{"compound": "Zn₂SnO₄ (P₄₁₂₂) doped with 1.5×10^21 cm^-3 Ti on Zn sites (6.25% substitution)", "system": "periodic supercell, dopant charge state q = 0, site next to 6 O, undoped r2SCAN cell parameters, site point group 2, SOC not included", "method": "r2SCAN", "remark": "not checked against measurements", "average minority-spin Ti d-level energy in the conduction band above the valence-band edge [eV]": 5.13, "E_min − E_VBM of the minority-spin Ti d level in the conduction band [eV]": 4.23, "highest energy of the minority-spin Ti d-like states in the conduction band above the top of the valence band [eV]": 7.51, "occupation of the minority-spin Ti d state in the CB [%]": 0.0, "percentage of the minority-spin Ti d level in the conduction band residing on the Ti atom [%]": 57}